Computed values

At the HSE06 on r2SCAN geometries level, an In atom (bonded to 5 O; 2.97 Å from the defect) at interstitial H (charge -1; as a hydroxyl; nearest metals Zn at 2.5 Å, In at 2.7 Å, Ga at 2.8 Å, In at 2.8 Å and In at 3.0 Å) in a-InGaZnO (In:Ga:Zn = 1:3:2) (remark: such values missed their lab check, which had only other elements; a learned potential made the glass; metals trap two of the electrons, and in HSE06 such forms are almost never as stable as charge +1; includes a lasting rearrangement of the glass) shows a ¹¹⁵In C_Q of 266 MHz.